{"compound": "Mn2SeTe", "space_group": "P-6m2", "system": "-1% biaxial strain in the (11-20) plane", "method": "DFT-PBE", "net spin moment [μB/atom]": 0.00}
{"compound": "SrTaNb2O6", "space_group": "Amm2", "method": "DFT (r2SCAN)", "computed band gap [eV]": 0.00}
{"compound": "Ce3ZrO8", "space_group": "P4/mmm", "system": "P-4m2 starting geometry", "method": "hybrid DFT (HSE06)", "computed band gap [eV]": 3.60}
{"compound": "cubic SrF2", "space_group": "Fm-3m", "system": "+1.6% (110) biaxial strain", "method": "DFT (LDA)", "effective mass of electrons [m0]": 0.50}